DFT results

Calculations on the hcp Ru(0001)/12.3 H atoms per nm²/hcp Ru(0001) junction (listed from the bottom up, close-packed rows parallel) with DFT (r2SCAN) (remark: an idealized interface) yield an average Bader charge of H atoms in the interlayer of -0.23 e and a min. H-Ru interatomic distance, d_min of 1.91 Å.